DFT results

Calculations on the aqueous cleavage of the B-O bond of B(OH)2-OPO(OH)2 (a cluster model of borophosphosilicate glass) by HF (3 extra explicit H2O, [etchant] = 1 M, associative pathway) with LC-ωPBE-D3(BJ)/SMD//B3LYP-D4 (remark: this method missed its lab check) yield a Gibbs energy barrier at 25 °C (largest rise from the reactants or any minimum reached first) of 29.4 kJ/mol and a log10 of the Eyring rate per bond in s⁻¹ (25 °C, 1 mol/L of etchant) of 7.6.

With PBE0-D3(BJ)/SMD//B3LYP-D4, we obtain for aqueous Hf-O scission with H₂PO₄⁻ as the etching species (Hf(OH)₃-OHf(OH)₃ cluster for HfO₂) (3 additional explicit waters, etchant concentration 1 mol/L, via initial coordination of the entering group to the metal) (remark: this method missed its lab check; the metal has fewer neighbors than in many solids, so may react far more easily than its film; the metal may hold too few waters; ωB97M-V's barriers on metals are below measured ones; forms with a further bridge, which can be much lower, were left out) a Gibbs energy barrier at 25 °C (largest rise from the reactants or any minimum reached first) of 65.7 kJ/mol and a log10 of the Eyring rate per bond in s⁻¹ (25 °C, 1 mol/L of etchant) of 1.3.

Calculations on the aqueous cleavage of the Ge-S bond of Ge(OH)3-SGeH3 (a cluster model of sulfur-passivated germanium) by HF2⁻ (3 extra explicit H2O, [etchant] = 1 M, associative pathway) with LC-ωPBE-D3(BJ)/SMD//B3LYP-D4 (remark: this method missed its lab check) yield a Gibbs energy barrier at 25 °C (largest rise from the reactants or any minimum reached first) of 69.9 kJ/mol and a log10 of the Eyring rate per bond in s⁻¹ (25 °C, 1 mol/L of etchant) of 0.6.

Calculations on acid hydrolysis of the Ti–O bond in the TiO₂ cluster model Ti(OH)₃-OTi(OH)₃ by aqueous H₃O⁺ (hydrolytic pathway, 1 M etchant, 3 added explicit waters) with PBE0-D3(BJ)/SMD//B3LYP-D4 (remark: this method missed its lab check; the metal has fewer neighbors than in many solids, so may react far more easily than its film; the metal may hold too few waters; ωB97M-V's barriers on metals are below measured ones; forms with a further bridge, which can be much lower, were left out) yield a Gibbs energy barrier at 25 °C (largest rise from the reactants or any minimum reached first) of 45.2 kJ/mol and a log10 of the Eyring rate per bond in s⁻¹ (25 °C, 1 mol/L of etchant) of 4.9.

With ωB97M-V/SMD//B3LYP-D4, we obtain for HF-induced Ge–N bond rupture in the oxidized germanium nitride surface model Ge(OH)₃-NH₂ under aqueous conditions (3 extra explicit H2O, [etchant] = 1 M, associative pathway) (remark: this method missed its lab check; a structure keeps a stray imaginary mode) a Gibbs energy barrier at 25 °C (largest rise from the reactants or any minimum reached first) of 35.6 kJ/mol and a log10 of the Eyring rate per bond in s⁻¹ (25 °C, 1 mol/L of etchant) of 6.6.

With ωB97M-V/C-PCM//B3LYP-D4, we obtain for the aqueous reaction Si(NHSiH₃)₂(OH)-NHSiH₃ + HF + H₃O⁺ (Si–N cleavage, silicon nitride cluster model) (associative mechanism, not the lowest pathway located, 3 additional explicit waters, preformed etchant complex at 1 mol/L) (remark: this method missed its lab check; ωB97M-V's Si-N barriers are far below those from measured etch rates) a Gibbs energy barrier at 25 °C (largest rise from the reactants or any minimum reached first) of 25.0 kJ/mol.

Calculations on the aqueous cleavage of the Si-F bond of Si(SiH3)3-F (a cluster model of silicon after a halogen's etch) by OH⁻ (no further explicit waters, etchant at 1 mol/L, associative path) with ωB97M-V/C-PCM//B3LYP-D4 (remark: this method missed its lab check; with so few waters the separated reactants lie too high, so the etchant seems too reactive) yield a Gibbs energy barrier at 25 °C (largest rise from the reactants or any minimum reached first) of 31.7 kJ/mol and a log10 of the Eyring rate per bond in s⁻¹ (25 °C, 1 mol/L of etchant) of 7.2.

Calculations on the aqueous cleavage of the Si-N bond of Si(NH2)3-N(SiH3)2 (a cluster model of silicon nitride) by two HF (3 further explicit waters, etchant at 1 mol/L, its parts already together, an alternative to the lowest path found, associative path) with PBE0-D3(BJ)/SMD//B3LYP-D4 (remark: this method missed its lab check; ωB97M-V's Si-N barriers are far below those from measured etch rates) yield a Gibbs energy barrier at 25 °C (largest rise from the reactants or any minimum reached first) of 91.0 kJ/mol.

With r²SCAN-D4/SMD//B3LYP-D4, we obtain for Sn-N cleavage by aqueous OH⁻ etchant on surface-oxidized Sn nitride (surface cluster model Sn(OH)₃-NHSn(OH)₃) (hydrolytic pathway, 1 M etchant, 3 added explicit waters) (remark: this method missed its lab check; the metal has fewer neighbors than in many solids, so may react far more easily than its film; the metal may hold too few waters; ωB97M-V's barriers on metals are below measured ones; forms with a further bridge, which can be much lower, were left out) a Gibbs energy barrier at 25 °C (largest rise from the reactants or any minimum reached first) of 54.5 kJ/mol and a log10 of the Eyring rate per bond in s⁻¹ (25 °C, 1 mol/L of etchant) of 3.2.

Calculations on neutral aqueous hydrolysis of GeH(GeH₃)₂–SiH₃ (a cluster mimicking SiGe) at the Ge–Si bond (neat H₂O, direct path not via an adduct, 3 added explicit H₂O) with r²SCAN-D4/SMD//B3LYP-D4 (remark: this method missed its lab check; ωB97M-V's barriers for Ge and SiGe are far above those from measured etch rates) yield a Gibbs energy barrier at 25 °C (largest rise from the reactants or any minimum reached first) of 205.3 kJ/mol and a log10 of the Eyring rate per bond in s⁻¹ (25 °C, in pure water) of -23.2.

Calculations on H₃PO₄ attack in aqueous solution that breaks the Si–Si bond of the silicon model compound SiH₃-SiH₃ (extra explicit H2O: 3, etchant: 1 mol/L, pathway: direct, no adduct) with ωB97M-V/C-PCM//B3LYP-D4 (remark: this method missed its lab check) yield a Gibbs energy barrier at 25 °C (largest rise from the reactants or any minimum reached first) of 136.8 kJ/mol and a log10 of the Eyring rate per bond in s⁻¹ (25 °C, 1 mol/L of etchant) of -11.2.

Calculations on the aqueous cleavage of the Si-N bond of Si(NH2)2(OH)-NHSiH3 (a cluster model of silicon nitride) by H3PO4 (3 further explicit waters, etchant at 1 mol/L, an alternative to the lowest path found, associative path) with ωB97M-V/SMD//B3LYP-D4 (remark: this method missed its lab check; ωB97M-V's Si-N barriers are far below those from measured etch rates) yield a Gibbs energy barrier at 25 °C (largest rise from the reactants or any minimum reached first) of 63.6 kJ/mol.

With r²SCAN-D4/SMD//B3LYP-D4, we obtain for the aqueous reaction Si(NH₂)₂(OH)-NHSiH₃ + HF + H₃O⁺ (Si–N cleavage, silicon nitride cluster model) (3 further explicit waters, etchant at 1 mol/L, its parts already together, a second alternative to the lowest path found, associative path) (remark: this method missed its lab check; ωB97M-V's Si-N barriers are far below those from measured etch rates) a Gibbs energy barrier at 25 °C (largest rise from the reactants or any minimum reached first) of 38.7 kJ/mol.

Calculations on the cleavage of the Si–Br bond in the SiH(SiH₃)₂–Br cluster model of halogen-etched silicon by OH⁻ in aqueous solution (extra explicit H2O: 3, etchant: 1 mol/L, pathway: direct, no adduct) with PBE0-D3(BJ)/SMD//B3LYP-D4 (remark: this method missed its lab check; rough, as its top isn't a saddle) yield a Gibbs energy barrier at 25 °C (largest rise from the reactants or any minimum reached first) of 38.0 kJ/mol and a log10 of the Eyring rate per bond in s⁻¹ (25 °C, 1 mol/L of etchant) of 6.1.

With ωB97M-V/C-PCM//B3LYP-D4, we obtain for the aqueous cleavage of the Si-Si bond of SiH(OSiH3)2-SiH3 (a cluster model of silicon's native oxide) by F⁻ (3 additional explicit water molecules, 1 M etchant, associative pathway, not the lowest path found) (remark: this method missed its lab check; rough, as a constrained structure stands in for a saddle) a Gibbs energy barrier at 25 °C (largest rise from the reactants or any minimum reached first) of 48.0 kJ/mol.

With r²SCAN-D4/SMD//B3LYP-D4, we obtain for the aqueous cleavage of the Si-O bond of Si(OSi(OH)3)2F-OSi(OH)3 (a cluster model of SiO2) by acid hydrolysis with H3O⁺ (3 additional explicit water molecules, 1 M etchant, associative pathway, not the lowest path found) (remark: this method missed its lab check; probably too high, as the hydronium must stay beside the bond) a Gibbs energy barrier at 25 °C (largest rise from the reactants or any minimum reached first) of 85.6 kJ/mol.

With r²SCAN-D4/SMD//B3LYP-D4, we obtain for the aqueous cleavage of the Si-O bond of Si(OH)3-OGe(OH)3 (a cluster model of SiGe's oxide) by water (helped by H3PO4) (3 further explicit waters, etchant at 1 mol/L, associative path) (remark: this method missed its lab check) a Gibbs energy barrier at 25 °C (largest rise from the reactants or any minimum reached first) of 67.0 kJ/mol and a log10 of the Eyring rate per bond in s⁻¹ (25 °C, 1 mol/L of etchant) of 1.1.

Calculations on Si-Si scission by F⁻(aq) (Si model cluster: Si(SiH₃)(OH)F-SiH₃) (3 extra explicit H2O, [etchant] = 1 M, associative pathway) with PBE0-D3(BJ)/SMD//B3LYP-D4 (remark: this method missed its lab check) yield a Gibbs energy barrier at 25 °C (largest rise from the reactants or any minimum reached first) of 47.9 kJ/mol and a log10 of the Eyring rate per bond in s⁻¹ (25 °C, 1 mol/L of etchant) of 4.4.

With PBE0-D3(BJ)/SMD//B3LYP-D4, we obtain for Si-N bond scission by aqueous HF in Si(OH)₃-NHSiF₃ (a model cluster for Si3N4) (3 additional explicit water molecules, 1 M etchant, associative pathway, not the lowest path found) (remark: this method missed its lab check; ωB97M-V's Si-N barriers are far below those from measured etch rates) a Gibbs energy barrier at 25 °C (largest rise from the reactants or any minimum reached first) of 59.4 kJ/mol.

Calculations on the aqueous cleavage of the Si-F bond of Si(OH)3-F by water (helped by NH4⁺) (3 further explicit waters, etchant at 1 mol/L, associative path) with ωB97M-V/C-PCM//B3LYP-D4 (remark: this method missed its lab check) yield a Gibbs energy barrier at 25 °C (largest rise from the reactants or any minimum reached first) of 84.7 kJ/mol and a log10 of the Eyring rate per bond in s⁻¹ (25 °C, 1 mol/L of etchant) of -2.0.

Calculations on the aqueous cleavage of the Ge-Ge bond of Ge(OGeH3)3-GeH3 (a cluster model of germanium under its native oxide) by water (3 additional explicit water molecules, pure water, associative mechanism) with PBE0-D3(BJ)/SMD//B3LYP-D4 (remark: this method missed its lab check; ωB97M-V's barriers for Ge and SiGe are far above those from measured etch rates) yield a Gibbs energy barrier at 25 °C (largest rise from the reactants or any minimum reached first) of 150.2 kJ/mol and a log10 of the Eyring rate per bond in s⁻¹ (25 °C, in pure water) of -13.5.

Calculations on the aqueous cleavage of the Si-O bond of Si(CH3)(OH)2-OSiH3 (a cluster model of a low-k organosilicate) by water (3 further explicit waters, in pure water, associative path) with ωB97M-V/SMD//B3LYP-D4 (remark: this method missed its lab check) yield a Gibbs energy barrier at 25 °C (largest rise from the reactants or any minimum reached first) of 108.6 kJ/mol and a log10 of the Eyring rate per bond in s⁻¹ (25 °C, in pure water) of -6.2.

With PBE0-D3(BJ)/SMD//B3LYP-D4, we obtain for the aqueous oxidation of the Si-Si bond of SiH-Si under the dimer of a nine-atom cage cut from Si(100) and capped with H (a cluster model of silicon) by HO2⁻ (alternative path (not the lowest found) via multi-step oxidation, 3 extra explicit waters, 1 M etchant) (remark: this method missed its lab check) a Gibbs energy barrier at 25 °C (largest rise from the reactants or any minimum reached first) of 42.0 kJ/mol.

With ωB97M-V/C-PCM//B3LYP-D4, we obtain for Si–Si bond scission by NH₂O⁻ in water for the silicon model cluster SiH₂(SiH₃)–SiH₃ (3 extra explicit H2O, [etchant] = 1 M, associative pathway) (remark: this method missed its lab check) a Gibbs energy barrier at 25 °C (largest rise from the reactants or any minimum reached first) of 55.1 kJ/mol and a log10 of the Eyring rate per bond in s⁻¹ (25 °C, 1 mol/L of etchant) of 3.1.

With ωB97M-V/C-PCM//B3LYP-D4, we obtain for aqueous Si-O scission with H₂PO₄⁻ as the etching species (Si(OH)₂F-OSi(OH)₃ cluster for SiO₂) (3 extra explicit H2O, [etchant] = 1 M, associative pathway) (remark: this method missed its lab check) a Gibbs energy barrier at 25 °C (largest rise from the reactants or any minimum reached first) of 56.5 kJ/mol and a log10 of the Eyring rate per bond in s⁻¹ (25 °C, 1 mol/L of etchant) of 2.9.

Calculations on the aqueous-phase reaction of H2O with Ge(GeH₃)₂F-GeH₃ (Ge cluster model) that breaks the Ge-Ge bond (alt. to lowest path found, direct mechanism with no adduct intermediate, pure H₂O, 3 additional explicit H₂O) with LC-ωPBE-D3(BJ)/SMD//B3LYP-D4 (remark: this method missed its lab check; ωB97M-V's barriers for Ge and SiGe are far above those from measured etch rates) yield a Gibbs energy barrier at 25 °C (largest rise from the reactants or any minimum reached first) of 164.9 kJ/mol.

Calculations on Si-O hydrolysis of Si(OH)₃-OGa(OH)₂(H₂O) (Ga silicate cluster) aided by H₃PO₄(aq) (3 extra explicit H2O, [etchant] = 1 M, associative pathway) with PBE0-D3(BJ)/SMD//B3LYP-D4 (remark: this method missed its lab check; the metal has fewer neighbors than in many solids, so may react far more easily than its film; the metal may hold too few waters; forms with a further bridge, which can be much lower, were left out) yield a Gibbs energy barrier at 25 °C (largest rise from the reactants or any minimum reached first) of 82.7 kJ/mol and a log10 of the Eyring rate per bond in s⁻¹ (25 °C, 1 mol/L of etchant) of -1.7.

Calculations on the scission of the Si-N bond of Si(OH)₃-NHSiF₃ (a Si3N4 model cluster) by HF₂⁻ in aqueous solution (3 extra explicit H2O, [etchant] = 1 M, associative pathway) with ωB97M-V/SMD//B3LYP-D4 (remark: this method missed its lab check; a lower path may exist; ωB97M-V's Si-N barriers are far below those from measured etch rates) yield a Gibbs energy barrier at 25 °C (largest rise from the reactants or any minimum reached first) of 72.3 kJ/mol, a log10 of the Eyring rate per bond in s⁻¹ (25 °C, 1 mol/L of etchant) of 0.1 and a log10 of the second-order Eyring rate constant per bond in L mol⁻¹ s⁻¹ (25 °C, dilute limit) of 0.1.

With PBE0-D3(BJ)/SMD//B3LYP-D4, we obtain for the aqueous cleavage of the Ge-O bond of GeH2(GeH3)-OH (a cluster model of germanium) by F⁻ (3 additional explicit water molecules, 1 M etchant, associative pathway, not the lowest path found) (remark: this method missed its lab check; rough, as a constrained structure stands in for a saddle) a Gibbs energy barrier at 25 °C (largest rise from the reactants or any minimum reached first) of 84.8 kJ/mol.

Calculations on the aqueous cleavage of the Si-N bond of SiCl(OH)2-NHSiH3 (a cluster model of nitride with leftover Cl) by HF (3 extra explicit H2O, [etchant] = 1 M, associative pathway) with r²SCAN-D4/SMD//B3LYP-D4 (remark: this method missed its lab check; ωB97M-V's Si-N barriers are far below those from measured etch rates) yield a Gibbs energy barrier at 25 °C (largest rise from the reactants or any minimum reached first) of 38.7 kJ/mol and a log10 of the Eyring rate per bond in s⁻¹ (25 °C, 1 mol/L of etchant) of 6.0.

With PBE0-D3(BJ)/SMD//B3LYP-D4, we obtain for Al-N scission by HOAc (aqueous, AlN modeled as the cluster Al(OH)₂(H₂O)-NHAl(OH)₂(H₂O)) (3 additional explicit waters, etchant concentration 1 mol/L, via initial coordination of the entering group to the metal) (remark: this method missed its lab check; the metal has fewer neighbors than in many solids, so may react far more easily than its film; the metal may hold too few waters; ωB97M-V's barriers on metals are below measured ones; forms with a further bridge, which can be much lower, were left out) a Gibbs energy barrier at 25 °C (largest rise from the reactants or any minimum reached first) of 48.1 kJ/mol and a log10 of the Eyring rate per bond in s⁻¹ (25 °C, 1 mol/L of etchant) of 4.4.

With PBE0-D3(BJ)/SMD//B3LYP-D4, we obtain for the cleavage of the Ge–O bond by aqueous F⁻ in the GeF₃-OGe(OH)₃ cluster model of GeO₂ (3 extra explicit H2O, [etchant] = 1 M, associative pathway) (remark: this method missed its lab check) a Gibbs energy barrier at 25 °C (largest rise from the reactants or any minimum reached first) of 32.7 kJ/mol and a log10 of the Eyring rate per bond in s⁻¹ (25 °C, 1 mol/L of etchant) of 7.1.